Computed values

Task: estimate the DFT-PBEsol result for tetragonal Zr₂Co₂Sn intermetallic (P4/mbm, #127) (-1.5% uniaxial strain along [001]).
Answer: V/N 16.3 Å³ per atom

Task: estimate the DFT-r2SCAN result for cubic Co₈Fe₄GaSi₃ (cobalt iron gallium silicide) (Pm3̄m, #221).
Answer: density 7.957 g cm⁻³, nearest-neighbor distance averaged over all atoms 2.415 angstrom, lattice parameter a 5.616 angstrom and Ga-site bond length averaged over the 8 nearest neighbours 2.466 angstrom

Q: What does MS1 give for orthorhombic CaYCo₂Ga intermetallic (Imm2, #44)?
A: The N(E) within ~0.2 eV of E_F is 0.700 states/eV per atom.

Task: estimate the DFT-PBEsol result for monoclinic Zn₃Sr₃SeTeS₄ (C2, #5).
Answer: average electron effective mass 0.18 m_0

Task: estimate the HSEsol result for cubic Rh₇Ag intermetallic (Fm3̄m, #225).
Answer: N(E) within ~0.2 eV of E_F 0.873 states/eV per atom

Q: What does DFT-r2SCAN give for tetragonal zircon BiVO4 (I41/amd) (+0.8% biaxial strain in the (100) plane) (remark: doubtful)?
A: The average electron effective mass is 1.30 m_0.

Task: estimate the PET-MAD-S 1.6 (machine-learned potential) result for orthorhombic Y₄BSeS₂ (Imma, #74) (Imma order with 62% unlike pairs).
Answer: E_form -1.73 eV/atom

Task: estimate the rSCAN result for Zn3SiGe2C3S3 (P31c) (remark: doubtful: it includes the strain energy of another functional's geometry).
Answer: E_form -0.13 eV/atom

Task: estimate the DFT (LDA) result for hexagonal Ti₆IrGa₂ intermetallic (P6̄2m, #189).
Answer: N(E) within ~0.2 eV of E_F 1.213 states/eV per atom

Task: estimate the DFT-r2SCAN result for trigonal ordered Al₀.₅Ga₀.₅N (P3m1, #156).
Answer: energy relative to the P3̄m1 ordering 2.936 meV per atom

Q: What does SevenNet-l3i5 (machine-learned potential) give for trigonal Si₄CGe₃ (P3m1, #156)?
A: The elastic stiffness constant C44 is 31.03 GPa, the ν_H is 0.329, the empirically predicted hardness H_V is 4.178 GPa, the isotropic aggregate V_P is 5.380 km/s, the shear sound speed (polycrystalline) is 2.715 km/s and the θ_D from the mean sound velocity is 340.1 K.

Task: estimate the DFT (LDA) result for monoclinic Ag₆Ge₂O₇ (P2₁, #4) (+1% uniaxial strain along [001]).
Answer: calculated band-gap energy 0.00 eV

Task: estimate the MACE-MPA-0 (machine-learned potential) result for monoclinic ordered CdGeAs₁.₅P₀.₅ (C2, #5).
Answer: V/N 25.4 Å³ per atom

Task: estimate the DFT-PBEsol result for monoclinic Si₄AsN₃O₂ (Cc, #9) (P1 order with 31% unlike pairs).
Answer: static dielectric constant ε_0 8.0

Task: estimate the WC result for Sn4Pb (P-3m1).
Answer: N(E) within ~0.2 eV of E_F 0.521 states/eV per atom

Task: estimate the DFT-PBEsol result for Lu2Ni4InSi3 (P-4m2) (remark: doubtful).
Answer: imaginary refractive index (589 nm) 2.720